Ta4N3 (I4/mmm), interstitial hydrogen (H(i)) diffusion, at the highest saddle for diffusion within the (001) plane, H next to 2 Ta and 1 N; r²SCAN; vibrational energy ħω of H in the fixed host (lower of two modes across the path) 144 meV; vibrational energy ħω of H in the fixed host (higher of two modes across the path) 294 meV
adsorbate-free In2O3(111) in the bixbyite structure, C atom (bonded to O and 2 C, and to O of the surface) of intact adsorbed hexafluoroacetylacetone (enol), coverage 0.56 per nm²; PBEsol ΔSCF on r²SCAN+rVV10 geometries (remark: its lab check passed, but had no case like this); core-level C 1s binding energy (from the vacuum level of the adsorbate-free surface, calibrated to one measured line) 293.50 eV
short-circuited VN(111)/wz-Al0.86B0.14N(0001)/VN(111) heterostructure with each electrode terminated by its N plane, 8 cation planes thick, ordered alloy with zigzag chains of the rarer cation, rock-salt VN strained to fit the film, single domain; r²SCAN+rVV10 (remark: not checked against measurements); lower principal strain of the electrode to fit the film (positive if tensile) 4.5 %; higher principal strain of the electrode to fit the film (positive if tensile) 4.8 %
a-In–Ga–Zn–O with cation ratio In:Ga:Zn = 2:1:2, Zn atom (bonded to 5 O; to 4 O without the defect; 2.69 Å from the defect) at interstitial H (charge -1; as a hydroxyl; nearest metals In at 2.7 Å, Zn at 2.7 Å, Zn at 2.7 Å, Ga at 2.9 Å and Zn at 3.0 Å); r²SCAN (remark: such values missed their lab check; a learned potential made the glass; metals trap two of the electrons, and in HSE06 such forms are almost never as stable as charge +1; includes a lasting rearrangement of the glass); quadrupole coupling C_Q of ⁶⁷Zn -18.2 MHz; field-gradient asymmetry η 0.54
a single W adatom on one layer of pseudomorphic Ir on Rh(111); GGA-PBEsol (remark: the added element's arrangement is assumed); distance to the nearest Ir atom (at the easiest hop's saddle) 2.29 Å; height above the clean surface's outermost atom (at the easiest hop's saddle) 1.74 Å; Bader charge (at the easiest hop's saddle) 0.80 e; magnitude of its Hirshfeld spin moment (at the easiest hop's saddle) 0.00 μB
near-interfacial O_i defect in an a-Hf0.5Zr0.5O2/a-SiO2 stack, 1.2 Å into the amorphous Hf0.5Zr0.5O2 from interface 1, bonded to 3 Zr at charge +1, bonded to 3 Zr at charge -2, Fermi level at the VBM of amorphous Hf0.5Zr0.5O2, against O2 molecules; HISS (remark: one site in one model; includes a wider rearrangement of the stack; the defect moves or rebonds away from this site; not converged with the cell's size; not checked against measurements); formation energy (charge +1) 0.70 eV; formation energy (charge 0) 1.26 eV
am-Ga2O3, H atom (neighbours Ga at 1.62 Å (which has 3 O), Ga at 1.92 Å (4 O); nearest O at 2.38 and 2.64 Å) at an O vacancy holding one H (charge +1; as H on metal; the missing O was bonded to 3 Ga; nearest metals Ga at 1.9 Å, Ga at 2.0 Å, Ga at 2.4 Å, Ga at 2.8 Å and Ga at 3.6 Å); HSE06 on r²SCAN geometries (remark: such values missed their lab check, which had only other elements; a learned potential made the glass); quadrupole coupling C_Q of ²H 0.073 MHz; field-gradient asymmetry η 0.26
α-cristobalite SiO2(101) surface with 4.9 single silanol groups/nm², reaction O-In(NMe2)2* + NH3 → O-In(NH2)(NMe2)* + HNMe2 (co-reactant's ligand exchange; following O-H* + In(NMe2)3 → O-In(NMe2)2* + HNMe2; the grafted In is bonded to one O and one OH of the surface), 1.63 nm² cell; rev-vdW-DF2//r²SCAN+rVV10 (remark: r2SCAN+rVV10 missed its lab check on barriers; a barrierless path may exist; a higher saddle may lie on the way; a lower path may exist; the saddle covers only a later part of the step; the starting surface has a lower form); activation barrier (from the adsorbed state) 0.30 eV; transition-state energy (relative to the separated reactants) -0.46 eV
theta-Al2O3 (C2/m), gallium–magnesium complex (Ga(Al)–Mg(Al)), charge 0, spin 1/2, on the Al site with 4 O at a mean 1.77 Å and the Al site with 6 O at a mean 1.93 Å, about C1 symmetry, nucleus: Al with 6 O at 1.87 to 1.97 Å, 1.97 Å from the atom with the most spin; r²SCAN on HSE06 geometries (remark: HSE06, which gave the structure, may spread the hole too far; the isotropic part lacks core polarization); isotropic ²⁷Al hyperfine coupling a -13.1 MHz; axial ²⁷Al hyperfine coupling b (A∥ = a + 2b) 0.62 MHz
amorphous Ga-Zn oxide (Ga:Zn = 1:1), Zn atom (bonded to 3 O; to 4 O without the defect; 1.81 Å from the defect) at an O vacancy (charge 0; the missing O was bonded to 1 Ga and 2 Zn; nearest metals Ga at 1.4 Å, Zn at 1.5 Å, Zn at 1.8 Å, Ga at 3.3 Å and Ga at 3.4 Å); LAK on r²SCAN geometries (remark: such values missed their lab check; a learned potential made the glass; the sign means little, as η is near 1); quadrupole coupling C_Q of ⁶⁷Zn -24.7 MHz
amorphous In-Ga-Zn oxide (In:Ga:Zn = 3:2:1), O atom (bonded to 4 In; 3.76 Å from the defect) at an O vacancy with two H 2.1 and 4.1 Å away (charge +2; as one H on metal and a hydroxyl; the missing O was bonded to 1 In and 2 Ga; the metals nearest to the vacant site are Ga at 2.4 Å, In at 2.5 Å, Ga at 2.6 Å, In at 3.2 Å and In at 3.3 Å); LAK on r²SCAN geometries (remark: such values missed their lab check; a learned potential made the glass); quadrupole coupling C_Q of ¹⁷O 3.04 MHz
gas-phase silylation NbH3Cp2 + SiH4 → NbH2(SiH3)Cp2 + H2; PBE0-D3(BJ)//ωB97X-D3(BJ) (remark: not checked against measurements); reaction enthalpy at 298 K -40.1 kJ/mol
the reaction Zr(CH3)2Cp2(g) + 2 SiH4(g) → ZrSi2(s) + 6 C2H4(g); optB88-vdW//rev-vdW-DF2 (remark: this method missed its lab check, putting depositions too far uphill); electronic reaction energy 1.06 eV; reaction free energy with each gas at 1 bar (200 °C) -0.87 eV; reaction free energy with each gas at 1 bar (300 °C) -1.35 eV; reaction free energy with each gas at 1 bar (400 °C) -1.82 eV
MoF6 adsorbed on Si-terminated Mo3Si(110) precovered with 5.9 CH3 per nm², 1.35 nm² cell; RPBE//rev-vdW-DF2 (remark: the same calculation in rev-vdW-DF2 missed its lab check on clean surfaces; the layer rearranges into a higher form than its reference, and a lower one may exist); adsorption energy (negative if bound) 0.10 eV; change in adsorption energy from the clean surface (positive if weaker) 1.36 eV
hexagonal La2O3 (P-3m1), Zr on La's site next to a vacancy of O, charge 0, spin 1/2, on the O site with 4 La at a mean 2.39 Å, about Cs symmetry, nucleus: Zr with 4 O at 2.06 to 2.24 Å, part of the defect and with the most spin; PBEsol on HSE06 geometries (remark: hardly checked against measurements for such a metal; this charge is never the stable one; the isotropic part is numerically unsure by about 3 MHz; the isotropic part lacks core polarization); isotropic ⁹¹Zr hyperfine coupling a 28.7 MHz
beta-Si3N4 (P63/m), Tc on Si's site, net spin 2 μB at charge -3 and 3 μB at charge -4, in a metastable form at charge -3; HSE (remark: one charge is never the lowest (negative U); a lower electronic state was found; an unsure charge correction; one vibration describes it poorly; such barriers missed their lab check, and real ones can be far lower); classical capture barrier from the configuration-coordinate curves (electron capture at charge -3) 0.48 eV; Marcus capture barrier (electron capture at charge -3) 0.11 eV; Marcus capture barrier (hole capture at charge -4) 1.16 eV
the reaction Al(CH3CH(CH2)CH3)2(acac)* → Al(CH3CH(CH2)CH3)(acac)* + CH3CH(CH2)CH3* on Al/Cu-terminated θ-CuAl2(101), acac: acetylacetonate; harmonic transition-state theory on r²SCAN+rVV10//rev-vdW-DF2 (remark: the same calculation in rev-vdW-DF2 missed its lab check on barriers); log10 of the forward rate constant in s⁻¹ (200 °C) 9.4; log10 of the forward rate constant in s⁻¹ (300 °C) 10.0; log10 of the forward rate constant in s⁻¹ (400 °C) 10.4; log10 of the backward rate constant in s⁻¹ (300 °C, per site at unit coverages) 1.5; log10 of the reaction probability per collision from the gas (300 °C) -0.1
reaction Ir(EtCp)(chd)* → Ir(cyclo[C(CHCH3)CHCHCHCH])(chd)* + H* on Ir(111) precovered with 5.6 CO per nm², 1.61 nm² cell, chd: 1,3-cyclohexadiene; optB88-vdW//rev-vdW-DF2 (remark: the same calculation in rev-vdW-DF2 missed its lab check on clean surfaces' barriers; any barrier to entering the layer is left out); energy of the transition state relative to the gas-phase reactant -0.50 eV
slab model of the tetragonal HfO2 (112) surface (P42/nmc, free-standing, 10 cation layers), indexed on a 3.6 × 3.6 × 5.2 Å cell, bare; one-shot HSE06 on r²SCAN+rVV10 orbitals and geometries (remark: this method missed its lab check; it may have no barrier to the lower form; only metastable; the k-mesh can miss a band edge); ionisation energy (from the bulk band edge, mean of both faces) 8.03 eV
the reaction Al(C2H5)2(EtCp)* → Al(C2H5)(EtCp)* + C2H5* on Al-terminated Ni2Al3(10-11); r²SCAN+rVV10//rev-vdW-DF2 (remark: the same calculation in rev-vdW-DF2 missed its lab check); energy of the transition state relative to the gas-phase reactant -1.41 eV
gaseous TiF4, name: titanium tetrafluoride; binary-encounter-Bethe (BEB) theory on G0W0 levels//ωB97X-D3(BJ) (remark: not checked against measurements); total electron-impact ionization cross section at 20 eV 0.977 Å²; total electron-impact ionization cross section at 30 eV 3.28 Å²; total electron-impact ionization cross section at 50 eV 5.79 Å²; total electron-impact ionization cross section at 70 eV 6.97 Å²; total electron-impact ionization cross section at 100 eV 7.60 Å²; total electron-impact ionization cross section at 200 eV 7.14 Å²
Si32C16O48H32 model of organosilicate glass (SiCOH) in which one bridge in four is CH2, reaction Si-O + CH3OH → Si-OCH3 + H-O of one molecule with one Si-O bond, at one 1.62 Å bond picked as typical, with the attacked Si bonded to 4 O, and the leaving O to 2 Si at an angle of 128° to the bond; r²SCAN on r²SCAN+rVV10 geometries (remark: barely checked against measurements; the glass is a bond-switching model; probably about 0.2 eV too low, to judge by coupled cluster on molecules); transition-state energy (relative to the free gas and the empty glass) 2.05 eV; activation barrier (from the molecule's lowest state beside the bond) 2.29 eV
TiN (Fm-3m), (100) cleavage through a layer of substitutional Mn on Ti sites, 2.79 Mn per nm² or 1 per 4 primitive cells of the plane, neutral cell, cut between atomic planes 2.12 Å apart, with Ti and N outermost on both sides; r²SCAN; largest atomic magnetic moment (at a rigid opening of 2.2 Å) 3.92 μB; largest atomic magnetic moment (rigidly separated, far apart) 3.93 μB
HfZrO4 (Pc), Ga on Hf's site next to a vacancy of O, on the O site with 2 Hf + 1 Zr neighbours at a mean 2.11 Å, net spin 1 μB at charge 0 and 0 μB at charge -1; DD-r²SCAN (remark: one charge is never the lowest (negative U)); mass-weighted displacement ΔQ between the charge states (0/-1) 7.16 amu^½ Å; largest displacement of an atom between the charge states (0/-1) 0.81 Å